| Formula | Symmetry | System | Method | Remark | Result |
|---|---|---|---|---|---|
| In<sub>2</sub>Pt<sub>3</sub> | P6<sub>3</sub>/mmc | point defect Ta<sub>In</sub> (site 2 of 3), 1 out of 16 | r2SCAN | - | D(E) averaged from about 0.4 eV below to about 0.4 eV above E<sub>F</sub> 0.264 states/eV per atom |
| NiAs-type AlAs | P63/mmc | Na substituting for Al, 1 in 18 | LDA | - | D(E) averaged from about 0.4 eV below to about 0.4 eV above E<sub>F</sub> 0.331 states/eV per atom |
| ordered Ta<sub>0.6</sub>Nb<sub>0.4</sub>N | P-6m2 | point defect C<sub>N</sub> (next to 6 Nb), 6.67% C-doped | LDA | - | D(E) averaged from about 0.4 eV below to about 0.4 eV above E<sub>F</sub> 0.227 states/eV per atom |
| orthorhombic NiTiSi | Pnma | - | SOGGA | - | D(E) averaged from about 0.4 eV below to about 0.4 eV above E<sub>F</sub> 0.542 states/eV per atom |
| gamma2-Al<sub>8</sub>Cr<sub>5</sub> | - | point defect Sn<sub>Al</sub> (next to 9 Al and 3 Cr), 1 out of 16 | r2SCAN | doubtful | D(E) averaged from about 0.4 eV below to about 0.4 eV above E<sub>F</sub> 0.504 states/eV per atom; spin polarization P close to the Fermi level -26.94 %; net spin magnetisation per cell 7.265 Bohr magnetons; highest spin moment of any atom 2.141 Bohr magnetons |
| Hf<sub>3</sub>GeCN | P-3m1 | point defect O<sub>N</sub>, 12.5% O-doped | r2SCAN | - | D(E) averaged from about 0.4 eV below to about 0.4 eV above E<sub>F</sub> 0.309 states/eV per atom |
| 4Hb-TaSe<sub>2</sub> | P6<sub>3</sub>/mmc | - | HSE12s | - | D(E) averaged from about 0.4 eV below to about 0.4 eV above E<sub>F</sub> 0.469 states/eV per atom |
| MgRhPdGa | F-43m | neutral Ga-on-Pd antisite, 32-atom cell | LDA | - | D(E) averaged from about 0.4 eV below to about 0.4 eV above E<sub>F</sub> 0.432 states/eV per atom |
| AgY<sub>4</sub>SeS<sub>2</sub> | P2/m | - | HSE06 | - | D(E) averaged from about 0.4 eV below to about 0.4 eV above E<sub>F</sub> 0.451 states/eV per atom |
| Ni<sub>4</sub>LaSi | Cmmm | neutral point defect V<sub>La</sub>, supercell of 36 atoms | PBEsol | - | D(E) averaged from about 0.4 eV below to about 0.4 eV above E<sub>F</sub> 0.659 states/eV per atom |
| ZnNi<sub>5</sub>P | P4/mmm | point defect Te<sub>P</sub>, 1 out of 4 | HISS | - | D(E) averaged from about 0.4 eV below to about 0.4 eV above E<sub>F</sub> 0.392 states/eV per atom |
| ordered W<sub>0.75</sub>Mo<sub>0.25</sub> | P4/mmm | neutral point defect O<sub>i</sub>, supercell of 32 atoms | HSE06 | - | D(E) averaged from about 0.4 eV below to about 0.4 eV above E<sub>F</sub> 0.362 states/eV per atom |